Crystal  Symmetry  System  Functional  Result
Au2InGaO4  C2/m  -  DFT-LDA  electronic DOS in a window of about ±0.2 eV centered on the Fermi energy 0.138 states/eV per atom
TaWNbP3  Cm, monoclinic  -  PBEsol+SOC  electronic DOS in a window of about ±0.2 eV centered on the Fermi energy 0.357 states/eV per atom
La2FeVS6  Fm-3m, cubic  -  GGA-PBEsol  electronic DOS in a window of about ±0.2 eV centered on the Fermi energy 0.883 states/eV per atom; degree of spin polarisation around EF 17.10 %; largest atomic spin magnetic moment 1.982 μB
V2S3Te  P3m1, trigonal  cell parameters taken from Mo2S3Te  optB88-vdW  electronic DOS in a window of about ±0.2 eV centered on the Fermi energy 0.639 states/eV per atom; degree of spin polarisation around EF -40.01 %; largest atomic spin magnetic moment 0.682 μB
In4BrSe2S  Cm, monoclinic  -  GGA-PBE  electronic DOS in a window of about ±0.2 eV centered on the Fermi energy 0.503 states/eV per atom
NbTa3Si4  Pmmm, orthorhombic  at 20 GPa  revTPSS  electronic DOS in a window of about ±0.2 eV centered on the Fermi energy 0.386 states/eV per atom
TiSSe  P6_3mc, hexagonal  cell parameters taken from MoSSe  r2SCAN+rVV10  electronic DOS in a window of about ±0.2 eV centered on the Fermi energy 0.211 states/eV per atom
TaWCN  Pmm2, orthorhombic  -2% isotropic strain within the (001) plane  TPSS  electronic DOS in a window of about ±0.2 eV centered on the Fermi energy 0.093 states/eV per atom